According to EAM (force field), tetragonal NiPt₄Co (#123) has a C44 of 93.16 GPa, a ν_H of 0.372, a polycrystalline longitudinal sound velocity of 4.270 km s⁻¹, a polycrystalline transverse sound velocity of 1.928 km s⁻¹ and a θ_D^el of 271.7 K.

According to r²SCAN, monoclinic SrH₂PbO₂Cl₂ (#8) has a hole eff. mass (directional harmonic avg.) of 1.966 m_e and a max. Γ phonon freq. (computed cell) of 3770 1/cm.

At the GGA-PBEsol level, monoclinic Na₂KPOS₃ (#8) (+4.5% equibiaxial strain in (001), other strain components zero) shows a wavenumber of the lowest-lying optical phonon at the Brillouin zone centre (negative if imaginary) of 67.04 1/cm, a relative permittivity ε_r (electronic contribution, averaged over directions) of 3.341 and a static refractive index n(0) averaged over directions of 1.828.

According to HSE, WCu5 (R32) has a C13 of 87.57 GPa, a C33 of 254.6 GPa, a C44 of 33.06 GPa, a maximum atom-resolved spin moment of 1.164 Bohr magnetons, a ν_H of 0.355 and a polycrystalline longitudinal sound velocity of 4.458 km s⁻¹.

According to HSEsol, Ga2B2N3Sb (R3m) has a DOS near E_F (about ±0.2 eV) of 0.103 states/eV per atom.

At the r²SCAN level, cubic CuMoNbZr (#216) (in the unit cell of ZrNbMoIr) shows a ρ(300 K) of 30 uOhm cm.

According to r2SCAN+SOC, hexagonal AlAu₂Zn (#194) has a V/N of 17 Å3/atom.

According to LDA, tetragonal NbTl₂RbSe₄ (#121) (under 1 GPa pressure) has a calculated band gap of 1.9 eV.

According to GGA-PBEsol, tetragonal Ta₂CaO₆ (#123) has a ΔH_f of -3.1 eV/atom.

According to vdW-DF-cx, orthorhombic Au₂GeTe₃ (#36) (remark: doubtful: the cells may differ in a second way, such as a distortion that only some of them made, so their differences needn't come from the stated change) has a ΔH_f of 0.2 eV/atom.

According to PET-OMat-S+D3(BJ) (machine-learned potential), triclinic ordered Si₀.₇₅Ge₀.₂₅TeI (#1) (-2.25% equibiaxial strain in (010), other strain components zero) has a wavenumber of the lowest-lying optical phonon at the Brillouin zone centre (negative if imaginary) of 34.08 1/cm.

According to optB88-vdW, thortveitite-type Sc2Ge2O7 (C2/m) (+3% biaxial strain in the (100) plane) has a V/N of 13 Å3/atom.